Relaxed structures from a DFT study of a free-standing (101) film of 6 cation layers cut from tetragonal (P42/nmc) Hf0.5Zr0.5O2; indexed on a 3.6 × 3.6 × 5.2 Å cell, Hf and Zr in alternate planes, with 2 H2O taken up on each face, doped with 1 Si for Hf per 45 Å² cell

They can include metastable forms, forms that only their symmetry keeps from distorting, and reference structures, such as a clean host or a free molecule. Many lattices were held, and may come from another functional. Learned potentials proposed many of the starting structures, and made any amorphous part.

A film (8 H, 11 Hf, 52 O, 1 Si and 12 Zr atoms), relaxed in r2SCAN+rVV10:
84
Lattice="7.1594 0 0 3.5797 6.2971 0 0 0 34" pbc="T T F"
H 1.824 2.321 6.987
H 5.404 2.37 6.975
O 5.403 1.481 7.34
O 1.822 1.45 7.39
H 0.073 0.095 7.616
H 3.573 0.095 7.617
O 3.594 6.201 8.562
O 7.212 6.202 8.563
O 5.404 3.666 8.957
O 8.984 3.655 8.985
Zr 5.404 1.37 9.337
Zr 1.824 1.378 9.397
Hf 3.616 4.398 9.667
Hf 7.192 4.397 9.667
O 3.625 2.175 10.07
O 7.182 2.174 10.071
O 5.402 5.812 10.44
O 8.983 5.822 10.44
O 3.617 4.315 11.66
O 7.189 4.315 11.659
O 1.826 1.662 11.967
O 5.402 1.651 12.008
Zr 5.403 5.663 12.505
Zr 8.984 5.682 12.496
Hf 7.194 2.449 12.592
Hf 3.614 2.451 12.589
O 3.607 0.2 13.13
O 7.2 0.206 13.116
O 5.405 3.8 13.447
O 8.979 3.798 13.427
O 3.607 2.327 14.617
O 7.199 2.325 14.624
O 5.399 5.94 14.932
O 8.99 5.943 14.917
Hf 3.615 0.462 15.518
Hf 7.194 0.464 15.536
Zr 5.407 3.649 15.509
Zr 8.982 3.64 15.471
O 3.604 4.485 16.106
O 7.204 4.503 16.085
O 1.828 1.769 16.39
O 5.4 1.758 16.386
O 3.602 0.311 17.574
O 7.208 0.307 17.577
O 5.422 3.943 17.871
O 8.966 3.889 17.882
Zr 1.839 1.64 18.442
Zr 5.387 1.58 18.441
Hf 3.592 4.726 18.48
Hf 7.217 4.756 18.492
O 3.636 2.498 18.991
O 7.167 2.457 19.064
O 5.415 6.008 19.335
O 8.976 6.042 19.339
O 3.448 4.569 20.536
O 7.35 4.574 20.573
O 5.362 1.789 20.84
O 1.863 1.964 20.789
Hf 7.155 2.662 21.314
Zr 5.403 5.901 21.327
Hf 3.646 2.727 21.529
Zr 9.026 5.878 21.501
O 7.296 0.475 21.952
O 3.523 0.4 22.068
O 5.319 4.061 22.124
O 9.173 3.953 22.615
O 6.871 2.584 23.285
O 4.084 2.408 23.503
O 5.501 0.157 23.677
O 5.339 5.907 24.064
Zr 5.48 3.798 24.202
Hf 3.602 0.553 24.31
Si 8.938 3.766 24.262
Zr 7.251 0.908 24.429
O 1.781 2.168 24.666
O 7.571 4.62 24.662
O 3.2 4.295 25.001
O 5.983 2.376 25.64
H 3.185 5.028 25.709
H 5.252 1.917 26.119
O 7.187 0.056 26.307
O 3.89 0.905 26.259
H 3.189 1.272 26.804
H 6.673 0.43 27.025

A film (8 H, 11 Hf, 52 O, 1 Si and 12 Zr atoms), relaxed in r2SCAN+rVV10:
84
Lattice="7.1594 0 0 3.5797 6.2971 0 0 0 34.1" pbc="T T F"
H 1.828 2.299 7.028
H 5.407 2.33 7.018
O 1.826 1.426 7.425
O 5.406 1.445 7.391
H 0.062 0.061 7.66
H 3.591 0.062 7.661
O 3.603 6.17 8.607
O 7.209 6.17 8.608
O 5.407 3.634 9.007
O 8.987 3.627 9.027
Zr 1.828 1.347 9.431
Zr 5.407 1.341 9.39
Hf 3.619 4.367 9.714
Hf 7.195 4.366 9.714
O 3.625 2.144 10.114
O 7.189 2.143 10.114
O 5.406 5.785 10.487
O 8.987 5.792 10.488
O 3.622 4.285 11.708
O 7.192 4.285 11.706
O 1.83 1.633 12.022
O 5.406 1.627 12.051
Zr 8.989 5.654 12.544
Hf 3.617 2.423 12.639
Hf 7.198 2.421 12.643
Zr 5.407 5.638 12.551
O 3.614 0.172 13.178
O 7.202 0.178 13.163
O 5.411 3.774 13.497
O 8.984 3.773 13.478
O 3.611 2.3 14.667
O 7.205 2.297 14.675
O 5.403 5.916 14.983
O 8.995 5.918 14.97
Zr 8.987 3.615 15.523
Hf 3.619 0.435 15.572
Hf 7.199 0.438 15.59
Zr 5.411 3.624 15.558
O 7.208 4.479 16.135
O 3.61 4.46 16.157
O 1.833 1.745 16.444
O 5.405 1.735 16.438
O 3.609 0.286 17.628
O 7.212 0.282 17.631
O 5.428 3.92 17.926
O 8.971 3.867 17.934
Zr 1.846 1.617 18.496
Zr 5.394 1.557 18.493
Hf 3.598 4.701 18.534
Hf 7.222 4.733 18.546
O 3.642 2.475 19.041
O 7.174 2.433 19.119
O 5.422 5.986 19.39
O 8.982 6.019 19.395
O 3.455 4.545 20.59
O 7.355 4.551 20.628
O 1.871 1.942 20.845
O 5.368 1.768 20.895
Hf 7.161 2.639 21.368
Zr 5.41 5.879 21.382
Hf 3.653 2.705 21.588
Zr 9.033 5.855 21.555
O 7.302 0.453 22.004
O 3.53 0.378 22.125
O 5.325 4.039 22.18
O 9.182 3.932 22.672
O 6.879 2.562 23.34
O 4.092 2.385 23.561
O 5.51 0.135 23.734
O 5.346 5.886 24.119
Si 8.947 3.745 24.32
Zr 5.488 3.776 24.258
Hf 3.611 0.53 24.367
Zr 7.259 0.887 24.487
O 1.789 2.147 24.724
O 7.58 4.598 24.721
O 3.209 4.273 25.06
O 5.993 2.356 25.698
H 3.193 5.006 25.766
H 5.26 1.896 26.174
O 3.894 0.89 26.315
O 0.033 0.034 26.364
H 3.194 1.28 26.846
H 6.678 0.407 27.082

A film (8 H, 11 Hf, 52 O, 1 Si and 12 Zr atoms), relaxed in r2SCAN+rVV10:
84
Lattice="7.1594 0 0 3.5797 6.2971 0 0 0 33.9" pbc="T T F"
H 1.854 2.371 7.018
H 5.432 2.384 7.02
O 1.853 1.494 7.409
O 5.435 1.501 7.397
H 3.633 0.127 7.653
H 7.223 0.126 7.652
O 3.635 6.234 8.6
O 7.23 6.234 8.6
O 5.43 3.692 9.006
O 9.009 3.69 9.012
Zr 1.849 1.407 9.412
Zr 5.429 1.401 9.398
Hf 3.639 4.429 9.706
Hf 7.22 4.429 9.704
O 3.643 2.206 10.109
O 7.216 2.205 10.113
O 5.43 5.845 10.472
O 9.012 5.85 10.482
O 3.642 4.348 11.699
O 7.22 4.349 11.696
O 1.852 1.689 12.017
O 5.429 1.679 12.032
Zr 5.43 5.696 12.529
Zr 9.01 5.71 12.55
Hf 3.643 2.481 12.627
Hf 7.217 2.482 12.624
O 3.629 0.232 13.172
O 7.231 0.238 13.162
O 5.436 3.834 13.469
O 9.007 3.816 13.464
O 3.677 2.357 14.656
O 7.189 2.356 14.661
O 9.016 5.996 14.938
O 5.423 5.936 14.965
Zr 5.435 3.681 15.536
Zr 9.003 3.651 15.507
Hf 3.622 0.483 15.558
Hf 7.237 0.489 15.563
O 3.606 4.527 16.128
O 7.252 4.544 16.102
O 5.428 1.746 16.438
O 1.859 1.793 16.372
O 0.231 0.328 17.637
O 3.47 0.322 17.634
O 5.445 4.033 17.832
O 8.995 3.826 17.913
Zr 5.425 1.61 18.449
Zr 1.87 1.604 18.497
Hf 3.609 4.731 18.46
Hf 7.249 4.751 18.534
O 3.742 2.523 19.032
O 7.13 2.498 19.054
O 8.984 6.06 19.216
O 5.471 5.919 19.686
O 3.302 4.557 20.446
O 7.562 4.532 20.539
O 1.9 2.079 20.584
O 5.395 1.697 20.955
Zr 7.264 2.66 21.295
Hf 3.637 2.767 21.369
Zr 9.054 5.813 21.39
Si 5.363 5.862 21.358
O 0.385 0.369 21.803
O 3.15 0.254 22.035
O 5.303 4.284 21.957
O 9.169 3.883 22.401
O 6.964 2.639 23.306
O 3.993 2.399 23.379
O 9.027 6.263 23.604
Zr 5.342 3.831 24.167
O 5.05 5.86 24.158
Hf 3.337 0.533 24.253
Zr 8.872 3.814 24.339
Hf 7.099 0.9 24.479
O 1.768 1.89 24.85
O 7.193 4.784 24.765
O 3.511 4.063 25.354
O 5.953 2.389 25.56
H 3.493 4.907 25.932
H 5.196 1.937 26.027
O 3.97 0.903 26.161
O 6.878 0.036 26.303
H 3.306 1.354 26.693
H 6.146 0.27 26.882

A film (8 H, 11 Hf, 52 O, 1 Si and 12 Zr atoms), relaxed in r2SCAN+rVV10:
84
Lattice="7.1594 0 0 3.5797 6.2971 0 0 0 34" pbc="T T F"
H 1.87 2.415 6.994
H 5.459 2.434 6.986
O 1.874 1.538 7.384
O 5.463 1.55 7.361
H 0.102 0.179 7.623
H 3.646 0.176 7.618
O 3.658 6.281 8.569
O 7.254 6.282 8.565
O 5.457 3.74 8.968
O 9.034 3.736 8.98
Zr 5.456 1.448 9.361
Zr 1.876 1.451 9.388
Hf 3.667 4.474 9.667
Hf 7.244 4.478 9.67
O 3.671 2.254 10.072
O 7.241 2.252 10.084
O 5.461 5.889 10.445
O 9.03 5.894 10.443
O 3.666 4.394 11.661
O 7.245 4.394 11.664
O 1.883 1.732 11.976
O 5.449 1.727 11.993
Zr 5.458 5.74 12.511
Zr 9.034 5.746 12.505
Hf 3.666 2.531 12.584
Hf 7.246 2.522 12.585
O 7.248 0.29 13.096
O 3.664 0.272 13.157
O 5.457 3.866 13.438
O 9.034 3.866 13.432
O 3.664 2.41 14.611
O 7.25 2.4 14.628
O 5.431 6.004 14.917
O 9.058 5.999 14.913
Hf 3.667 0.53 15.516
Hf 7.243 0.543 15.516
Zr 5.447 3.696 15.498
Zr 9.037 3.7 15.487
O 7.243 4.6 16.014
O 3.662 4.53 16.185
O 1.915 1.812 16.379
O 5.42 1.808 16.374
O 7.243 0.416 17.529
O 3.678 0.355 17.621
O 5.541 3.938 17.857
O 8.941 3.943 17.859
Zr 1.875 1.665 18.442
Hf 7.237 4.814 18.423
Zr 5.458 1.642 18.452
Hf 3.653 4.762 18.463
O 3.664 2.617 18.668
O 7.242 2.422 19.282
O 5.281 6.048 19.331
O 9.257 6.066 19.37
O 7.299 4.788 20.409
O 3.643 4.317 20.674
O 5.054 1.942 20.81
O 2.268 1.965 20.823
Si 3.67 2.754 21.303
Hf 7.228 2.732 21.413
Zr 5.486 5.89 21.365
Zr 8.977 5.871 21.436
O 7.258 0.596 21.637
O 5.818 4.035 22.164
O 3.624 0.235 22.291
O 8.64 3.989 22.3
O 3.726 2.838 22.969
O 6.948 2.345 23.574
O 5.236 5.874 23.71
O 9.193 6.1 23.742
Zr 5.376 3.744 24.105
Zr 9.093 3.738 24.237
Hf 3.593 0.406 24.321
Hf 7.312 0.597 24.559
O 2.048 1.805 24.801
O 7.252 4.667 24.875
O 3.624 4.441 25.109
O 4.973 1.84 25.291
H 4.624 2.013 26.174
O 3.046 0.238 26.622
O 0.368 0.597 26.57
H 2.074 0.451 26.726
H 6.725 5.596 26.819
H 3.523 6.153 27.014

A film (8 H, 11 Hf, 52 O, 1 Si and 12 Zr atoms), relaxed in r2SCAN+rVV10:
84
Lattice="7.1594 0 0 3.5797 6.2971 0 0 0 34" pbc="T T F"
H 1.868 2.336 7.025
H 5.46 2.344 7.023
O 1.871 1.457 7.411
O 5.461 1.463 7.403
H 0.089 0.091 7.66
H 3.657 0.087 7.654
O 3.662 6.195 8.607
O 7.247 6.196 8.602
O 5.454 3.655 9.011
O 9.03 3.653 9.014
Zr 1.873 1.366 9.414
Zr 5.453 1.366 9.405
Hf 3.662 4.388 9.706
Hf 7.241 4.394 9.711
O 3.664 2.17 10.106
O 7.241 2.167 10.121
O 5.462 5.809 10.483
O 9.027 5.81 10.481
O 3.665 4.31 11.698
O 7.243 4.31 11.706
O 1.88 1.649 12.025
O 5.447 1.649 12.029
Zr 5.455 5.664 12.548
Zr 9.031 5.665 12.542
Hf 7.243 2.438 12.626
Hf 3.663 2.45 12.63
O 7.242 0.206 13.139
O 3.664 0.192 13.192
O 5.448 3.788 13.479
O 9.04 3.79 13.475
O 3.661 2.325 14.659
O 7.251 2.322 14.663
O 5.433 5.932 14.96
O 9.052 5.922 14.964
Zr 5.444 3.622 15.535
Zr 9.035 3.629 15.529
Hf 3.666 0.45 15.563
Hf 7.241 0.467 15.565
O 7.236 4.516 16.068
O 3.663 4.452 16.218
O 1.897 1.743 16.425
O 5.439 1.742 16.418
O 7.248 0.32 17.578
O 3.687 0.283 17.655
O 5.529 3.872 17.918
O 8.948 3.894 17.902
Zr 1.864 1.601 18.483
Zr 5.458 1.594 18.499
Hf 3.647 4.69 18.516
Hf 7.232 4.747 18.469
O 3.651 2.543 18.717
O 7.252 2.33 19.308
O 5.317 5.987 19.388
O 9.247 6.024 19.432
O 7.343 4.649 20.455
O 3.581 4.262 20.719
O 5.114 2.008 20.81
O 2.238 1.957 20.884
Si 3.678 2.704 21.332
Zr 5.544 5.9 21.415
Hf 7.186 2.722 21.478
Zr 9.027 5.775 21.471
O 7.28 0.487 21.788
O 3.718 0.287 22.16
O 5.775 4.081 22.22
O 8.625 3.99 22.453
O 3.745 2.716 23.017
O 6.827 2.29 23.502
O 5.519 6.026 23.8
O 9.032 6.199 23.935
Hf 3.637 0.941 24.161
Zr 5.511 3.86 24.217
Zr 9.039 3.903 24.402
Hf 7.365 0.584 24.496
O 1.942 1.969 24.916
O 3.682 4.712 24.933
O 7.224 4.303 25.234
O 4.817 2.25 25.387
H 5.412 1.814 26.03
H 7.034 5.485 26.125
O 3.506 0.191 26.304
O 6.96 0.869 26.431
H 2.697 0.526 26.709
H 6.656 0.14 26.977

A film (8 H, 11 Hf, 52 O, 1 Si and 12 Zr atoms), relaxed in r2SCAN+rVV10:
84
Lattice="7.1594 0 0 3.5797 6.2971 0 0 0 33.9" pbc="T T F"
H 1.828 2.261 6.996
H 5.408 2.503 6.987
O 5.405 1.592 7.292
O 1.825 1.436 7.485
H 0.206 0.16 7.656
H 3.454 0.159 7.658
O 7.28 6.241 8.569
O 10.692 6.238 8.565
O 5.411 3.733 8.953
O 8.99 3.682 9.032
Zr 5.41 1.408 9.275
Zr 1.832 1.454 9.511
Hf 3.62 4.453 9.681
Hf 7.203 4.453 9.683
O 3.665 2.227 10.1
O 7.156 2.225 10.102
O 5.406 5.845 10.449
O 8.988 5.886 10.449
O 3.582 4.372 11.679
O 7.235 4.371 11.679
O 1.833 1.752 11.926
O 5.407 1.65 12.062
Zr 5.408 5.681 12.511
Zr 8.992 5.745 12.511
Hf 3.642 2.499 12.605
Hf 7.177 2.494 12.605
O 3.571 0.264 13.138
O 7.248 0.27 13.123
O 5.408 3.839 13.394
O 8.989 3.789 13.459
O 3.794 2.361 14.664
O 7.019 2.356 14.66
O 8.997 6.074 14.847
O 5.405 5.859 14.943
Hf 3.594 0.469 15.495
Hf 7.229 0.478 15.533
Zr 5.417 3.64 15.541
Zr 8.993 3.662 15.46
O 3.523 4.545 16.089
O 7.302 4.549 16.07
O 1.818 1.803 16.219
O 5.423 1.669 16.732
O 0.371 0.284 17.524
O 3.308 0.302 17.486
O 5.422 4.121 17.608
O 9.002 3.73 18.004
Zr 1.858 1.538 18.363
Si 5.382 1.582 18.416
Hf 3.654 4.753 18.365
Zr 7.194 4.784 18.388
O 3.986 2.372 18.943
O 6.78 2.337 18.991
O 8.966 6.29 18.988
O 5.464 5.897 19.367
O 7.504 4.516 20.437
O 3.413 4.608 20.393
O 1.821 1.953 20.53
O 5.311 1.619 21.029
Hf 7.075 2.606 21.202
Hf 3.603 2.696 21.347
Zr 5.31 5.829 21.343
Zr 8.959 5.846 21.386
O 7.255 0.509 21.913
O 5.374 3.915 21.944
O 3.445 0.283 22.038
O 9.258 3.918 22.352
O 7.098 2.669 23.264
O 3.983 2.349 23.384
O 9.024 6.15 23.701
O 5.143 5.809 23.774
Zr 5.376 3.732 24.128
Hf 3.409 0.482 24.271
Hf 7.179 0.858 24.299
Zr 8.883 3.785 24.288
O 1.825 1.827 24.795
O 7.175 4.716 24.821
O 3.558 4.072 25.275
O 5.992 2.234 25.455
H 5.245 1.769 25.948
H 3.603 4.929 25.853
O 0.1 0.026 26.174
O 4.002 0.868 26.18
H 3.352 1.353 26.696
H 6.786 0.412 26.913

A film (8 H, 11 Hf, 52 O, 1 Si and 12 Zr atoms), relaxed in r2SCAN+rVV10:
84
Lattice="7.1594 0 0 3.5797 6.2971 0 0 0 34.1" pbc="T T F"
H 1.817 2.388 6.997
H 5.411 2.402 6.991
O 1.812 1.51 7.385
O 5.416 1.519 7.367
H 3.598 0.151 7.618
H 7.205 0.152 7.629
O 3.607 6.252 8.575
O 7.2 6.255 8.565
O 5.406 3.71 8.969
O 8.981 3.707 8.98
Zr 1.823 1.422 9.389
Zr 5.406 1.418 9.368
Hf 3.616 4.443 9.671
Hf 7.193 4.452 9.668
O 3.619 2.228 10.063
O 7.189 2.223 10.098
O 5.412 5.859 10.444
O 8.973 5.863 10.444
O 3.615 4.368 11.667
O 7.191 4.369 11.66
O 1.837 1.697 11.976
O 5.392 1.692 11.994
Zr 5.412 5.706 12.51
Zr 8.977 5.713 12.507
Hf 3.614 2.503 12.583
Hf 7.195 2.495 12.586
O 7.197 0.275 13.068
O 3.613 0.224 13.2
O 5.423 3.826 13.432
O 8.96 3.828 13.425
O 3.603 2.391 14.582
O 7.197 2.353 14.664
O 5.331 5.964 14.913
O 9.06 5.964 14.907
Hf 3.616 0.464 15.535
Hf 7.195 0.511 15.464
Zr 5.406 3.676 15.497
Zr 8.99 3.67 15.486
O 7.198 4.621 15.719
O 3.615 4.431 16.306
O 2.015 1.783 16.415
O 5.204 1.787 16.403
O 7.176 0.452 17.449
O 3.626 0.04 17.757
O 5.792 4.015 17.871
O 8.617 4.019 17.871
Zr 5.433 1.605 18.441
Si 7.202 4.764 18.4
Zr 1.792 1.625 18.451
Hf 3.591 4.836 18.454
O 3.617 2.661 18.777
O 7.188 2.252 19.235
O 5.078 6.074 19.295
O 9.31 6.085 19.329
O 7.229 4.704 20.085
O 3.573 4.57 20.604
O 5.256 1.801 20.739
O 1.966 1.853 20.743
Hf 7.179 2.733 21.266
Zr 5.328 5.898 21.283
Zr 9.008 5.916 21.343
Hf 3.637 2.734 21.405
O 7.192 0.602 21.831
O 5.579 3.991 22.048
O 3.553 0.223 22.086
O 8.85 3.956 22.203
O 3.905 2.463 23.38
O 7.06 2.604 23.386
O 5.139 5.891 23.777
O 9.079 6.148 23.809
Zr 5.408 3.794 24.167
Zr 8.838 3.823 24.238
Hf 3.41 0.521 24.28
Hf 7.178 0.867 24.47
O 1.848 1.886 24.847
O 7.163 4.75 24.844
O 3.528 4.153 25.242
O 5.925 2.279 25.537
H 3.566 4.928 25.894
H 5.183 1.821 26.036
O 3.959 0.857 26.211
O 0.143 0.077 26.337
H 3.268 1.303 26.709
H 6.884 0.462 27.109

A film (8 H, 11 Hf, 52 O, 1 Si and 12 Zr atoms), relaxed in r2SCAN+rVV10:
84
Lattice="7.1594 0 0 3.5797 6.2971 0 0 0 34.1" pbc="T T F"
H 1.822 2.333 7.026
H 5.387 2.393 7.02
O 1.811 1.465 7.435
O 5.41 1.503 7.38
H 0.072 0.102 7.651
H 3.565 0.124 7.665
O 3.584 6.211 8.597
O 7.21 6.228 8.61
O 5.386 3.685 8.997
O 8.989 3.671 9.028
Zr 1.815 1.396 9.441
Zr 5.403 1.385 9.376
Hf 3.61 4.428 9.725
Hf 7.185 4.406 9.694
O 3.622 2.202 10.109
O 7.176 2.184 10.114
O 5.385 5.826 10.48
O 8.99 5.834 10.482
O 7.18 4.339 11.66
O 3.61 4.325 11.754
O 1.861 1.686 12
O 5.355 1.671 12.051
Zr 5.406 5.684 12.546
Zr 8.979 5.702 12.543
Hf 3.606 2.464 12.552
Hf 7.188 2.449 12.694
O 7.198 0.295 12.831
O 3.603 0.162 13.359
O 5.604 3.83 13.519
O 8.767 3.832 13.508
O 3.595 2.481 14.532
O 7.197 2.054 14.841
O 5.037 6.053 14.99
O 9.343 6.056 14.982
Si 7.189 0.486 15.503
Hf 3.603 0.578 15.545
Zr 5.354 3.678 15.547
Zr 9.019 3.666 15.533
O 7.189 4.684 15.895
O 3.603 4.31 16.328
O 2.149 1.834 16.41
O 5.066 1.836 16.394
O 7.189 0.455 17.187
O 3.606 0.307 17.68
O 5.51 3.899 17.848
O 8.866 3.879 17.841
Zr 1.846 1.649 18.405
Zr 5.359 1.624 18.386
Hf 3.597 4.773 18.398
Hf 7.199 4.766 18.457
O 3.609 2.602 18.959
O 7.168 2.348 19.098
O 9.181 6.043 19.239
O 5.223 6.029 19.257
O 3.561 4.59 20.526
O 7.33 4.598 20.45
O 5.294 1.781 20.766
O 1.87 1.882 20.788
Hf 7.113 2.663 21.287
Zr 5.303 5.895 21.329
Hf 3.611 2.75 21.424
Zr 8.981 5.874 21.379
O 7.172 0.537 21.886
O 3.528 0.273 22.076
O 5.448 3.982 22.078
O 9.114 3.985 22.34
O 3.968 2.413 23.419
O 7.097 2.653 23.356
O 5.15 5.915 23.788
O 9.055 6.196 23.848
Zr 5.397 3.809 24.187
Hf 3.423 0.545 24.312
Zr 8.868 3.85 24.318
Hf 7.186 0.898 24.452
O 1.848 1.907 24.884
O 7.159 4.763 24.863
O 3.56 4.167 25.288
O 5.968 2.302 25.544
H 3.606 4.974 25.918
H 5.223 1.838 26.034
O 3.989 0.892 26.236
O 0.153 0.091 26.321
H 3.308 1.338 26.747
H 6.866 0.469 27.08
